First-principles data

Within DFT-PBEsol, the point defect I_Se (site 1 of 2) in Hg₂S₃Se₂Zn₃ (#160) (1 in 8) is found to have a ΔE_sub of 0.75 eV.
a CoNi₂Si₄V₂(100) slab (#107) (3.8 Å film) was studied in DFT-r2SCAN, where its density of states N(E) averaged over approximately E_F ± 0.2 eV equals 0.647 states/eV per atom.
Within HSE06+D3(BJ), the point defect Se_Ta in 1T-tantalum disulfide (1 in 9) (remark: doubtful: it includes the strain energy of another functional's geometry) is found to have a ΔE_sub of 4.38 eV.
Within r²SCAN+rVV10, a 2D form of CoI₃ (#12) (2 layers) is found to have a hole effective mass (harmonic mean over directions) of 0.696 m_0.